TPSS gives Sb3AlAs2P2 [Pmm2, orthorhombic] (periodic 1/1 multilayer) a theoretical band gap of 0.00 eV.
PET-OMat-S (machine-learned potential) gives ordered Ba0.5Sr0.5PtAs [P-3m1, trigonal] a volume of 25.4 Å³ per atom.
GFN1-xTB (tight binding) gives ordered Ga0.5Al0.5P [P3m1, trigonal] a volume of 21.9 Å³ per atom.
r²SCAN+rVV10 gives a two-dimensional crystal of ordered InSe0.5S0.5 (double layer, interlayer rotation 180°, Se at the S top site) (remark: doubtful) an ionization potential of 6.41 eV.
MACE-MPA-0 (machine-learned potential) gives ordered In0.5Al0.25Ga0.25As [Pm, monoclinic] (periodic 3/3 multilayer) a volume of 26.6 Å³ per atom.
r²SCAN predicts that HfZrSeTe3 [P3m1] (1 + 1 superlattice) has a density of states within about 0.4 eV of the Fermi level of 0.227 states/eV per atom.
HSE03 gives ordered Hf0.5Zr0.5CrCN [P3m1, trigonal] (periodic 1/1 multilayer) (remark: not the ground state) a largest spin moment on one atom of 2.359 μB.
RPBE predicts that NiIr [P4/mmm] (1 + 1 superlattice) has a density of states within about 0.4 eV of the Fermi level of 1.501 states/eV per atom, a Drude plasma energy (mean over directions) of 7.002 eV, a Drude plasma energy (in the basal plane) of 7.257 eV, a Drude plasma energy (along c) of 6.462 eV, a resistivity times mean free path, ρλ (mean over directions) of 4.910 10⁻¹⁶ Ω m² and a resistivity times mean free path, ρλ (in the basal plane) of 4.719 10⁻¹⁶ Ω m².